Task: estimate the DFT-r2SCAN result for Ba2ThO4 [C2/m].
Answer: formation energy per atom -3.34 eV per atom

Q: What does r2SCAN+rVV10 give for MgCrAs [P4/nmm]?
A: The formation energy per atom is -0.46 eV per atom.

Task: estimate the r2SCAN+rVV10 result for ScSb2S4I [P21/m].
Answer: formation energy per atom -0.91 eV per atom

Q: What does DFT-PBE give for Ti2VN3 [Immm]?
A: The formation energy per atom is -1.47 eV per atom.

Task: estimate the DFT-PBE result for Cu2B2CS2 [I4/m] (spin polarisation off).
Answer: formation energy per atom -0.06 eV per atom

Task: estimate the DFT-r2SCAN result for Cs2MnSe4 [I-42d].
Answer: formation energy per atom -0.96 eV per atom

Task: estimate the r2SCAN+rVV10 result for CsAgFeTe2 [I-4m2].
Answer: formation energy per atom -0.48 eV per atom

Q: What does DFT-PBE give for PbCl3 [R-3]?
A: The formation energy per atom is -0.84 eV per atom.

Task: estimate the r2SCAN+rVV10 result for CsLa2CuS4 [C2/m].
Answer: formation energy per atom -1.86 eV per atom

Task: estimate the r2SCAN+U result for FeF3 [Pnma].
Answer: formation energy per atom -2.64 eV per atom
When FeF3 (R-3c) is measured, the formation enthalpy is -1039 kJ/mol.

Q: What does DFT-r2SCAN give for Bi2SeS2 [P-3m1]?
A: The formation energy per atom is -0.39 eV per atom.

Task: estimate the DFT-r2SCAN result for Ba12Cl5F19 [P-62m].
Answer: formation energy per atom -3.95 eV per atom